Computed values

Compound & Symmetry & Functional & C_abs/V of a small sphere in water (400–700 nm) [μm²/μm³] & C_abs/V of a small sphere in water (700–1350 nm) [μm²/μm³] \\
\hline
cubic AuCaPdSn & F-43m & DFT-r2SCAN & 30 & 4.2 \\
tetragonal Cu2Pt5Y2Zn & P4/mbm & DFT-r2SCAN & 16 & 4.0 \\
hexagonal Ga6Ni3Y2 & P-62m & DFT-r2SCAN & 19 & 4.9 \\
SrCu2In3 & Cmcm & DFT-r2SCAN & 12 & 3.5 \\
Hf2Zr3Rh & Cmmm & DFT-r2SCAN & 15 & 4.4 \\
tetragonal MgNi3Zn2 & P4/mmm & DFT-r2SCAN & 25 & 5.1 \\
tetragonal IrRhSc2 & P4/mmm & DFT-r2SCAN & 24 & 4.2 \\
orthorhombic MoPt6Rh5 & Immm & DFT-r2SCAN & 7.8 & 1.8 \\
rhombohedral AsBi2Sb & R-3m & r²SCAN+rVV10 & 1.8 & 0.43 \\
orthorhombic In3Mg6Ni & Pnnm & DFT-r2SCAN & 9.5 & 2.5 \\
orthorhombic Ag5Y2 & Ibam & DFT-r2SCAN & 28 & 5.3 \\
PdAuTe4 & C2/m & r²SCAN+rVV10 & 15 & 2.3 \\
monoclinic GeLa2Pd2 & C2/c & DFT-r2SCAN & 16 & 4.5 \\
hexagonal GaMg7 & P-6m2 & DFT-r2SCAN & 4.9 & 1.4 \\
tetragonal IrPdSc2 & P4/mmm & DFT-r2SCAN & 23 & 6.6 \\
hexagonal Cu6Ni2Pd & P-6m2 & DFT-r2SCAN & 20 & 3.9 \\
Ca2Cu3Al2 & C2/m & DFT-r2SCAN & 28 & 5.3 \\
orthorhombic Cu4Dy3Si4 & Immm & DFT-r2SCAN & 12 & 4.9 \\
orthorhombic Ag4Sr2Zn3 & Fmmm & DFT-r2SCAN & 27 & 3.5 \\
Ca6CuGa5 & Cmmm & DFT-r2SCAN & 27 & 5.9 \\
tetragonal Ga6SrZn2 & P4/mmm & DFT-r2SCAN & 6.3 & 1.8 \\
Y3Te4 & I4/mmm & r²SCAN+rVV10 & 8.8 & 9.8 \\
monoclinic Al2Au6Pd & C2/m & DFT-r2SCAN & 22 & 3.2 \\
trigonal AlGa7Zn4 & P-3m1 & DFT-r2SCAN & 3.9 & 1.9 \\
hexagonal Co3Ga & P6_3/mmc & DFT-r2SCAN & 18 & 4.1 \\
monoclinic Hf4In5Zn2 & P2/m & DFT-r2SCAN & 12 & 4.1 \\
Sr6CaMg5 & Cmmm & DFT-r2SCAN & 43 & 7.9 \\
hexagonal Co5Ir & P-62m & DFT-r2SCAN & 9.1 & 3.1 \\
SrAu4Cd2 & I4/mmm & DFT-r2SCAN & 20 & 4.8 \\
cubic BeCr4CuS8 & F-43m & DFT-r2SCAN & 8.9 & 2.2 \\
monoclinic Ni3P2Y & C2/m & DFT-r2SCAN & 18 & 6.0 \\
Nb8Au & I4/mmm & DFT-r2SCAN & 13 & 3.0 \\